| crystal | symmetry | theory | result |
|---|---|---|---|
| HfPdAu | I4mm | r²SCAN, from the Fermi surface | mean plasma frequency 4.59 eV |
| wurtzite-derived Mg2SbN3 | - | r2SCAN | volume 13.5 Å³ per atom |
| Cu11Zn3GeS15 | P31m | r2SCAN | magnetic moment 0.00 μB per atom |
| LiMg6Ga2AlTe9 | Cm | r²SCAN+rVV10 | volume 31.9 Å³ per atom |